Simulation summary

crystal, case, functional, remark, result
amorphous Ga-Zn oxide (Ga:Zn = 1:2), "Zn atom (bonded to 4 O; 2.94 Å from the defect) at an O vacancy holding one H (charge -1; as H on metal; the missing O was bonded to 4 Zn; nearest metals Zn at 1.6 Å, Zn at 1.8 Å, Zn at 1.9 Å, Zn at 2.1 Å and Zn at 2.9 Å)", LAK on r²SCAN geometries, "such values missed their lab check; a learned potential made the glass; it may ionize in a larger cell; metals trap two of the electrons, and in HSE06 such forms are almost never as stable as charge +1", QCC C_Q for Zn-67 19.1 MHz
"slab model of the orthorhombic Pca21 ZrO2 (011) surface (free-standing, 8 cation layers)", "polar axis c, in-plane lattice relaxed, with areas as cut, bare, faces named by its polarization as cut", LDA on r²SCAN+rVV10 geometries, not checked against measurements, "bulk energy difference ΔE, parent phase minus monoclinic (P21/c) phase 40.1 meV per cation"
amorphous InGaZnO4 (cooled at 270 K/ps), "O atom (bonded to 2 In and 2 Zn at 1.97 to 2.21 Å), defect-free, quenched sample 4", LAK on r²SCAN geometries, such values missed their lab check; a learned potential made the glass, ¹⁷O QCC (C_Q) 2.69 MHz
otherwise clean GaN(10-10), "reaction SiH3* + H* → SiH2* + H2(g) (elimination from an adsorbed fragment; the group's H leaves with the other site's H) at two bonded surface atoms (Ga-H and N-SiH3), 1.32 nm² cell", transition-state theory on RPBE//r²SCAN+rVV10, not checked against measurements; the products lie above the transition state, log10 of the rate constant in s⁻¹ at 700 °C 3.6; log10 of the rate constant in s⁻¹ at 900 °C 5.3; log10 of the rate constant in s⁻¹ at 1100 °C 6.5
"InMe3 adsorbed on chlorinated rutile TiO2(110), with 2.6 terminal Cl and 2.6 bridging Cl per nm²", "coverage 0.87 per nm², intact", r²SCAN+rVV10 in VASP, "not checked against measurements; partly dissociated, with a bond stretched by over 18%; depends on the slab's thickness; at best metastable, as a reacted form is lower in r2SCAN+rVV10", binding energy to the surface (negative if bound) -1.36 eV
clean Mo(110) surface, "FC6H4NH2 adsorbed, 1.12 nm² cell, gas at 10 Pa", transition-state theory on optB88-vdW//r²SCAN+rVV10, not checked against measurements, "log10 of the equilibrium site occupancy (fraction of sites) by the intact molecule at 250 °C, neglecting reactions 0.0"
clean Rh(111) surface, "C atom (in C4H9S; bonded to 2 H, C and S) of reacted BuSH (split into C4H9S (on Rh) and H (on Rh)), coverage 1.01 per nm²", RPBE ΔSCF on r²SCAN+rVV10 geometries, "its lab check passed, but had no case like this; other products may be lower", "EB(C 1s) (EF = 0, calibrated to one experimental line) 284.81 eV"
bare Si(001)-2×1 surface with one Ge atom occupying the closest equivalent top-layer position that has no bond to the site, "reaction SiH2Cl2(g) → SiHCl2* + H* (dissociative adsorption) at the two atoms of one dimer (bare Si and bare Si), 2.36 nm² cell", transition-state theory on RPBE//r²SCAN+rVV10, r2SCAN+rVV10 missed its lab check on barriers, "decadic logarithm of the rate per available site in 1/s, from the gas phase over the barrier, at 1 Torr and 400 °C -2.0; decadic logarithm of the rate per available site in 1/s, from the gas phase over the barrier, at 1 Torr and 600 °C -1.2; decadic logarithm of the rate per available site in 1/s, from the gas phase over the barrier, at 1 Torr and 800 °C -0.7; decadic logarithm of the rate per available site in 1/s, from the gas phase over the barrier, at 1 Torr and 1000 °C -0.3"
perovskite SrTiO3 with 2 Sc substituting for Ti and 1 O vacancy per 4 formula units, "lowest arrangement found, stress-free, space group Cm", DD-PBE0 on r²SCAN+rVV10 geometries, not checked against measurements, calculated band-gap energy 5.02 eV
zinc blende BP, Sn dopant on a P site (Sn(P)), HSE06, "unreliable, as a larger cell changes the relaxation energy greatly; not checked against measurements", mean phonon energy ħω for electron capture at q = 0 84 meV
WS2 monolayer on a polar CuBiP2S6 monolayer, "2×2 on 1×1 cells, the polar layer strained to fit, the polar layer's dipole away from WS2, which lies on its side without the Cu", optB86b-vdW, not checked against measurements, binding energy per area between adjacent layers 19.65 meV Å⁻²; spacing of the atomic planes bounding the van der Waals gap 3.260 Å; electrostatic potential difference (top vacuum minus bottom vacuum) -0.308 V
"amorphous C96H54 (a-C:H, [H] = 36 at.%)", "one H2 molecule, at one cell's lowest site, centred 2.8 Å from the nearest atom of the undisturbed glass, closest contact H to H 2.56 Å", rev-vdW-DF2 on r²SCAN+rVV10 geometries, not checked against measurements; the glass is a bond-switching model, E(host + dissolved gas) − E(host) − E(free gas) -0.16 eV